- Ag4ICl8 (C2/m, no. 12): r2SCAN+rVV10 DOS at EF with SOC 0.40 per eV per atom
- RhPd2Au (R-3m): r2SCAN shear elastic modulus 62.7 GPa, Young's modulus 169 GPa, ν 0.35, D_calc 13.8 g/cm^3, hydrostatic bulk modulus 183 GPa, universal anisotropy factor AU 0.67
- PrP3O9 (C222_1, no. 20): r2SCAN effective mass of electrons 0.69 mₑ
- Ba3ScAl2O8 (barium scandium aluminum oxide) (C2/m, no. 12): r2SCAN volume per atom 15.0 Å^3/atom
- Ba-Zn-In-Ga compound Ba2Zn3InGa4 (P-4m2, no. 115): r2SCAN real part of the dielectric constant at a wavelength of 633 nm 0.69, imaginary part of the relative permittivity at 633 nm 20
- Na2CeWN4 (sodium cerium tungsten nitride) (Pmn2_1, no. 31): r2SCAN Vzz(Na) 1.14 ×10²¹ V/m², Na-site field-gradient asymmetry parameter 0.95, magnitude of CQ(Na) 2.86 MHz, highest ν_NQR(Na) 1.63 MHz, Vzz(Ce) 7.19 ×10²¹ V/m², Ce-site field-gradient asymmetry parameter 0.49
- C20H16Cu2N4O21V8 (P-1, no. 2): r2SCAN+rVV10 Weiss constant θ -31 K
- Fe-Ni compound Fe3Ni2 (Pmna, no. 53): r2SCAN+SOC magneto-crystalline anisotropy energy density K_MCA 0.29 MJ/m³, magnetic anisotropy energy (MAE) 0.021 meV per magnetic atom, magnetocrystalline anisotropy field μ₀H_A 0.37 T, magnetic hardness parameter 0.30, upper limit of the energy product 475 kJ/m³, spin contribution to the magnetization 1.99 T [measured: Fe0.6Ni0.4 (alloy, L1_0, P4/mmm): saturation magnetisation 1.847 T (film, partially ordered, alternate monolayer deposition); Ni0.4Fe0.6 (alloy, Fm-3m): magnetic anisotropy constant 0.001 MJ/m³ (single crystal, 298 K, nominal composition)]
- Y-Mg-Zn compound YMg3Zn8 (R3m, no. 160): r2SCAN wavelength of the reflectance dip 600 nm, reflectance at the dip minimum 70 %
- Rb6PbCl8 (rubidium lead chloride) (R-3, no. 148): r2SCAN+rVV10 shifted to the HSE06 gap direct optical absorption onset E_onset at 1 μm⁻¹ 5.51 eV, computed absorption onset energy minus bandgap 0.04 eV, direct optical absorption onset E_onset at 10 μm⁻¹ 5.52 eV, α at 589 nm (direct transitions only) 0.00 per μm, ideal solar cell efficiency η (thickness L = 0.5 μm, direct absorption) 0.0 %
- V-Mo-Zn compound VMoZn4 (F-43m, no. 216): r2SCAN real part of the dielectric constant at a wavelength of 633 nm 20, imaginary part of the relative permittivity at 633 nm 27
- K2Dy2NpSe6 (C2/m): r2SCAN+rVV10 energy offset ΔE to the next same-spin valence band 0.01 eV
- MgTiF5 (magnesium titanium fluoride) (C2/c, no. 15): HSE06 maximum magnitude of the atomic-sphere moment μ(Ti) 0.69 μB
- La4GeSbSe2 (P2/m): r2SCAN+rVV10 ε2^inter(0.5 eV) 2.1, ε2^inter(0.75 eV) 1.0, ε2^inter(1 eV) 3.1, ε2^inter(1.25 eV) 6.6, ε2^inter(1.5 eV) 8.1, ε2^inter(2 eV) 6.4
- Cs2RbOF (Cmcm, no. 63): r2SCAN+rVV10 effective mass of electrons 0.44 mₑ
- YRhCuAu (Pmmm): r2SCAN g(EF) 0.11 per eV per atom
- Ni-Pd-Ag compound NiPd6Ag2 (Fmmm, no. 69): r2SCAN magnetization 0.17 T, P(EF) -29 %
- La3YO6 (lanthanum yttrium oxide) (Ia-3, no. 206): HSE06 computed Eg^dir 4.77 eV, computed E_gap with SO coupling 4.51 eV
- W-Co-Ni compound WCoNi (Imm2, no. 44): r2SCAN mean atomic spin moment of cobalt including its induced spin density 1.02 μB
- YAgOS (Pcca, no. 54): r2SCAN shear elastic modulus 32.1 GPa, Young's modulus 85.1 GPa, ν 0.33, D_calc 5.86 g/cm^3, hydrostatic bulk modulus 80.8 GPa, universal anisotropy factor AU 3.9
- ScIrO4 (scandium iridium oxide) (P2_1/c, no. 14): r2SCAN mean atoms-in-molecules (AIM) charge on Sc 2.13 e, mean atoms-in-molecules (AIM) charge on Ir 2.08 e, mean atoms-in-molecules (AIM) charge on O -1.05 e
- CaMg2Au2Zn2 (R-3m): r2SCAN volume-normalized absorption cross section of a small nanosphere in water (400–700 nm) 30 μm²/μm³, volume-normalized absorption cross section of a small nanosphere in water (700–1350 nm) 3.4 μm²/μm³
- MgScON (P4/mmm): r2SCAN minimum Mg–N interatomic distance 2.18 Å, minimum Sc–O interatomic distance 2.18 Å
- Y-Co-In compound YCoIn5 (P4/mmm, no. 123): r2SCAN mean atoms-in-molecules (AIM) charge on Y 1.47 e, mean atoms-in-molecules (AIM) charge on Co -0.49 e, mean atoms-in-molecules (AIM) charge on In -0.20 e
- Cr-Mn-Fe-Ga compound CrMnFeGa (I-4m2, no. 119): r2SCAN mean Cr Bader volume 12.0 Å3, mean Mn Bader volume 12.6 Å3, mean Fe Bader volume 13.5 Å3, mean Ga Bader volume 15.0 Å3
- Cs3Nb2Br9 (cesium niobium bromide) (P6_3/mmc, no. 194): HSE06 maximum magnitude of the atomic-sphere moment μ(Nb) 0.60 μB
- spinel CuCo2Se4: r2SCAN (remark: metallic, and in good metals electrons carry most of the heat) bulk-to-shear modulus ratio 2.68, longitudinal sound velocity 4.78 km s⁻¹, shear wave velocity 2.38 km s⁻¹, average acoustic velocity 2.67 km s⁻¹, characteristic Debye temperature Θ 306 K, minimal lattice thermal conductivity (k_min) 0.78 W m-1 K-1
- Zr-Co compound Zr4Co (I4/m, no. 87): r2SCAN volume per atom 20.6 Å^3/atom
- LaNi2Si (lanthanum nickel silicide) (Cmcm, no. 63): r2SCAN La 5d orbital occupancy per atom 2.3, normalized first moment of the occupied La 5d projected density of states about EF -2.65 eV, La 4f orbital occupancy per atom 0.2, normalized first moment of the occupied La 4f projected density of states about EF -1.86 eV, Ni 3d orbital occupancy per atom 8.9, normalized first moment of the occupied Ni 3d projected density of states about EF -2.11 eV
- NaCuTiTeSe2 (P2_1/m, no. 11): r2SCAN magnitude of CQ(Cu) 2.57 MHz, highest ν_NQR(Cu) 1.31 MHz, Vzz(Ti) -1.72 ×10²¹ V/m², Ti-site field-gradient asymmetry parameter 0.30, magnitude of CQ(Ti) 10.3 MHz, highest ν_NQR(Ti) 2.18 MHz
- NiTi3Sb2(PO4)6 (R3, no. 146): HSE06 computed Eg^dir 1.89 eV, computed E_gap with SO coupling 1.86 eV
- RbSrTiBr6 (rubidium strontium titanium bromide) (Cc, no. 9): r2SCAN+U+rVV10 Rb 4p orbital occupancy per atom 6.0, occupied Rb 4p band center relative to the valence band maximum -10.06 eV, Ti 3d orbital occupancy per atom 2.4, occupied Ti 3d band center relative to the valence band maximum -2.12 eV, Br 4p orbital occupancy per atom 5.6, occupied Br 4p band center relative to the valence band maximum -2.41 eV